Simulation summary

Task: estimate the r²SCAN result for a 2D sheet of CaSnF2I2 (remark: doubtful).
Answer: electron affinity (EA) 3.58 eV